Computed values

With HSE06@PBE, we obtain for Bi1 Hf2 K1 O6 [Fm-3m, no. 225] a computed band gap of 2.42 eV.